compound, symmetry, functional, energy width ΔE of the hyperbolic window [eV], average interband contribution to Im(ε) in the 800–2500 nm range
CuGaAl2, Cmcm, r2SCAN, 0.00, 60